A sheet of Sn$_{2}$GeMgO$_{4}$ was studied in DFT (PBE), where its hole effective mass (harmonic mean over directions) equals 4.476 mₑ.